BLYP gives the Pb4 S3 Se1(010) surface (space group P21/m, no. 11) (10.5 Å thick film) an ionisation energy of 4.37 eV.
DFT-LDA predicts that the (100) surface of CoPt3Ni2 (space group C2/m) (6.5 Å film) (remark: doubtful: it includes the strain energy of another functional's geometry) has a surface energy of 2.45 J/m^2.
HSE predicts that Sc substituting for Ca (site 1 of 2) in Ca2ZnTeO6 (space group R3) (1 in 6) (remark: doubtful: it includes the strain energy of another functional's geometry) has a substitution energy E_sub of -0.13 eV.
SevenNet-l3i5 (machine-learned potential) gives an Al-for-Hg substitution (next to 2 Se and 2 Te) in Hg2 Se1 Te5 Zn4 (space group Cm, no. 8) (sublattice concentration 1/6) a substitution energy E_sub of -0.86 eV.
rVV10 gives Si substituting for As (site 1 of 3) in SbAs3Te6 (space group P21/m) (1 in 12) a substitution energy E_sub of 0.41 eV.
r²SCAN predicts that Ga1 H1 Rb1 (space group C2/m, no. 12) (remark: doubtful) has an average nearest-neighbor distance ⟨dNN⟩ of 2.078 Å.
HSE gives a Hf-for-Ta substitution (site 3 of 3) in Mo1 Ta5 (space group C2/m, no. 12) (sublattice concentration 1/20) a DOS near EF (about ±0.4 eV) of 0.817 states/eV per atom.
PET-MAD-S 1.6 (machine-learned potential) gives C3 Lu7 N1 Y1 (space group Cm, no. 8) a bulk modulus of 59 GPa.
HSE predicts that the Cd1 Sn1 Yb1(10-10) surface (space group P-62m, no. 189) (12.9 Å thick film) (remark: doubtful) has a DOS near EF (about ±0.2 eV) of 0.308 states/eV per atom.
GGA-PBEsol predicts that a neutral Y vacancy defect (next to 4 Se and 2 Si) in Se1 Si1 Y2 (space group P4/mmm, no. 123) (32-atom simulation cell) has a DOS near EF (about ±0.4 eV) of 0.373 states/eV per atom.
PBEsol+SOC gives the Pd1 Sn1 U1(10-10) surface (space group P63/mmc, no. 194) (8.5 Å thick film) (remark: doubtful: the cells may be in different spin or electronic states, so their differences needn't come from the stated change) a DOS near EF (about ±0.2 eV) of 1.655 states/eV per atom, a largest local spin magnetic moment μ_spin of 2.361 μB and a largest absolute orbital contribution to an atom's magnetic moment of 1.396 μB.
PET-OMat-S (machine-learned potential) gives Au2 Mg1 Sc2 (space group P4/mbm, no. 127) a formation enthalpy of -0.72 eV per atom.